Ga3Se2S (space group P3m1, #156) (ε_biax = +1.5% in the (0001) plane) was studied in r2SCAN+D3(BJ), where its electron effective mass equals 0.19 m0.

SrHfP2O8 (space group P-3m1, #164) was studied in hybrid DFT (HSE06), where its electron effective mass equals 0.68 m0.

Within DFT (r2SCAN), Ag2ZnSiSe2Te2 (space group C2) (+2% uniaxial strain along [100]) is found to have an electron effective mass of 0.11 m0.

Within DFT (r2SCAN), CdZn6Te7 (space group R3m, #160) is found to have an electron effective mass of 0.11 m0.

Zn2TiO4 (dizinc titanate) (space group P4322, #95) (+1.5% biaxial strain in (001), no Poisson relaxation) was studied in DFT (r2SCAN), where its electron effective mass equals 1.65 m0.

Within DFT (LDA), C2H7N3S2 (space group P-1, #2) is found to have an electron effective mass of 2.33 m0.

CdSiN2 (space group I-42d, #122) (+2.4% biaxial strain in (001), no Poisson relaxation) was studied in HLE17, where its electron effective mass equals 0.29 m0.

Within DFT (r2SCAN), SrNb2O6 (space group Pmma) is found to have an electron effective mass of 1.10 m0.

Within DFT (r2SCAN), CdSnBr6 (space group R-3, #148) is found to have an electron effective mass of 0.36 m0.

Ge4SSe3 (space group Pm, #6) (-1% axial strain in the [010] direction) was studied in DFT (LDA) (remark: doubtful: it relaxed to a cell whose proportions differ from the given one's by over 8%), where its electron effective mass equals 0.18 m0.

Sr2SnS3 (space group C2/c) was studied in WC, where its electron effective mass equals 0.22 m0.

Within DFT (r2SCAN), InAlSe2 (space group I-42d, #122) (pressurized to 1 GPa) is found to have an electron effective mass of 0.33 m0.

Within TASK, NaScSn2O6 (space group R3) is found to have an electron effective mass of 0.45 m0.

Within EV93, Mg2Hg3ZnS6 (space group P3m1, #156) (pressurized to 0.5 GPa) is found to have an electron effective mass of 0.17 m0.

Within HSE12s, K3Tl3H4F2 (space group C2, #5) (in the Cs3K3H4F2 lattice) is found to have an electron effective mass of 0.64 m0.

zinc-blende magnesium telluride (pressurized to 1.5 GPa) was studied in WC, where its electron effective mass equals 0.17 m0.

Within r2SCAN+D3(BJ), alpha-tetrathiafulvalene (C6H4S4) (space group P21/c) (+1.5% biaxial strain in the (001) plane) (remark: doubtful) is found to have an electron effective mass of 1.43 m0.

Within rev-vdW-DF2, PF3 (phosphorus(III) fluoride) (space group Ama2, #40) (ε_biax = +1.5% in the (100) plane) is found to have an electron effective mass of 2.13 m0.

cubic lead zirconium oxide (space group Pm-3m, #221) was studied in DFT (PBEsol), where its electron effective mass equals 0.26 m0.

BaSrGeS4 (space group P21/m, #11) (-2.4% axial strain along [100] at fixed cross-section) was studied in DFT (r2SCAN) (remark: doubtful), where its electron effective mass equals 0.84 m0.

C20H8N2S4 (space group P21, #4) (pressurized to 1.5 GPa) was studied in rVV10 (remark: doubtful), where its electron effective mass equals 7.71 m0.

Within DFT (r2SCAN), PbHg3Te4 (space group R3m, #160) (remark: doubtful: the gap is so narrow that the bands may be inverted) is found to have an electron effective mass of 0.07 m0.

Within HSE03, Rb3TaSe4 (space group I-43m, #217) is found to have an electron effective mass of 0.87 m0.

Within DFT (PBEsol), Ir2Sn2SeS (space group Pc, #7) (ε_biax = -2.4% in the (010) plane) is found to have an electron effective mass of 2.28 m0.

Within rVV10, C16H12N2O8PtS4 (space group P-1, #2) (pressurized to 2 GPa) is found to have an electron effective mass of 1.23 m0.

Cd2HgZnS4 (space group Pm, #6) was studied in DFT (LDA), where its electron effective mass equals 0.10 m0.

K6GaBAs4 (space group C2) was studied in vdW-DF-C09, where its electron effective mass equals 0.33 m0.

C8H6N2O2Se4 (space group P-1, #2) (in the C8H6N2O2S4 lattice) was studied in r2SCAN+D3(BJ), where its electron effective mass equals 0.54 m0.

Within DFT (r2SCAN), LaLuO3 (space group Pnma) (-1.2% biaxial strain in the (100) plane) is found to have an electron effective mass of 2.07 m0.

HgCoC4N4Se4 (space group I-4, #82) (ε_biax = +1.6% in the (001) plane) was studied in DFT (PBEsol) (remark: doubtful: it relaxed to a cell whose proportions differ from the given one's by over 8%), where its electron effective mass equals 2.49 m0.

Cu2C2N2SeS (space group Pm, #6) was studied in HLE16, where its electron effective mass equals 2.01 m0.

Mg3BN3 (magnesium boronitride) (space group P4/mmm, #123) was studied in DFT (LDA), where its electron effective mass equals 0.27 m0.